{"compound": "Pb₂SnCdTe₄", "space_group": "R3m, rhombohedral", "system": "R3m configuration, 10% heteroatomic pairs", "method": "LDA", "calculated band gap [eV]": 0.00}
{"compound": "NiAg₂CuSn₄", "space_group": "C2/m, monoclinic", "method": "AM05", "calculated band gap [eV]": 0.00}
{"compound": "MnS₆F₂", "space_group": "C2/m, monoclinic", "method": "M11", "calculated band gap [eV]": 7.17}
{"compound": "YbNi₂O₄", "space_group": "C2/m, monoclinic", "method": "r2SCAN", "remark": "4f levels left out", "calculated band gap [eV]": 0.00}
{"compound": "C10H12N2", "space_group": "Cc", "system": "at 2 GPa", "method": "GLLB-SC", "calculated band gap [eV]": 4.22}
{"compound": "Pb₃GeO", "space_group": "Pm3̄m, cubic", "system": "lattice parameters set to Pb₃SiO values", "method": "PBEsol+SOC", "calculated band gap [eV]": 0.00}
{"compound": "BeZnSi₂P₄", "space_group": "Aem2, orthorhombic", "method": "HSE06", "calculated band gap [eV]": 0.67}
{"compound": "Cr₂C", "space_group": "I4/mcm, tetragonal", "system": "lattice parameters set to Cr₂B values", "method": "WC", "calculated band gap [eV]": 0.00}
{"compound": "SrLaAgZn", "space_group": "Cm, monoclinic", "method": "PBEsol", "calculated band gap [eV]": 0.00}
{"compound": "Zn₃InAlTe₆", "space_group": "R3, rhombohedral", "method": "r2SCANh", "calculated band gap [eV]": 2.07}
{"compound": "Sc₃SbIn₂F₁₄", "space_group": "Imm2, orthorhombic", "system": "under an applied pressure of 10 GPa", "method": "r2SCAN", "calculated band gap [eV]": 3.77}
{"compound": "LaCuO3", "space_group": "R-3c", "system": "-2% uniaxial strain along [0001]", "method": "HSE06", "calculated band gap [eV]": 0.00}
{"compound": "Pb₄SnS₃Se₂", "space_group": "I4/mmm, tetragonal", "method": "HSE06", "calculated band gap [eV]": 0.50}
{"compound": "C₇Si₅", "space_group": "Pm, monoclinic", "method": "MS-PBEl", "calculated band gap [eV]": 0.00}
{"compound": "MoCl₃", "space_group": "Pm3̄m, cubic", "method": "BEEF-vdW", "remark": "doubtful: a missing or small moment may come from starting with too little spin, or none", "calculated band gap [eV]": 0.00}
{"compound": "ZrTe₂", "space_group": "P6₃mc, hexagonal", "method": "HSEsol", "calculated band gap [eV]": 0.00}
{"compound": "VAu", "space_group": "Pm3̄m, cubic", "method": "PBEsol+SOC", "calculated band gap [eV]": 0.00}
{"compound": "Cr2Ru5Rh5", "space_group": "P4mm", "system": "P4mm order with 62% unlike pairs", "method": "v2-sregTM", "calculated band gap [eV]": 0.00}
{"compound": "Ba₂Al₃GaO₈", "space_group": "P3, trigonal", "method": "HSE06", "calculated band gap [eV]": 5.41}
{"compound": "GeSe₂", "space_group": "Pbcn, orthorhombic", "method": "r2SCAN", "calculated band gap [eV]": 0.00, "experiment": "GeSe2 (amorphous): optical gap 2.1 eV (298 K)"}
{"compound": "GaBr2", "space_group": "Cm", "method": "DSH", "calculated band gap [eV]": 4.60}
{"compound": "K₂PdTe₂", "space_group": "Cmc2₁, orthorhombic", "method": "PBEsol+SOC", "calculated band gap [eV]": 0.76}
{"compound": "CsBrCl₂", "space_group": "P6₃/mmc, hexagonal", "system": "+3% (0001) biaxial strain, out-of-plane dimension fixed", "method": "HSE06", "calculated band gap [eV]": 4.00}
{"compound": "Mg₅Pd₄Ni", "space_group": "P4/mmm, tetragonal", "method": "TPSS", "calculated band gap [eV]": 0.00}
{"compound": "C5H16N2O10P2", "space_group": "P-1", "system": "at 0.5 GPa", "method": "DD-PBE0", "calculated band gap [eV]": 7.54}
{"compound": "MoIrRu₃Ni₃", "space_group": "P4̄m2, tetragonal", "method": "LDA", "calculated band gap [eV]": 0.00}
{"compound": "Y₂ScInN₄", "space_group": "Pmm2, orthorhombic", "method": "HSE06", "calculated band gap [eV]": 1.84}
{"compound": "TaSiP", "space_group": "P4/nmm, tetragonal", "method": "LDA", "calculated band gap [eV]": 0.00}
{"compound": "Tl₂CdPbS₄", "space_group": "P4/nbm, tetragonal", "method": "r2SCAN", "calculated band gap [eV]": 0.25}
{"compound": "Co3Pt2PdNi2", "space_group": "Pmmm", "system": "+2.4% uniaxial strain along [001], other dimensions held", "method": "LDA", "calculated band gap [eV]": 0.00}
{"compound": "HfTiS₃Se", "space_group": "Cm, monoclinic", "system": "strained +1.8% in shear between [001] and [010]", "method": "GW (G0W0 from HSE06)", "calculated band gap [eV]": 1.18}
{"compound": "alpha-As", "system": "(0001)-plane biaxial strain: -1.2%", "method": "B3PW91", "calculated band gap [eV]": 0.00, "experiment": "unstrained As (amorphous): band gap 1.18 eV (300 K)"}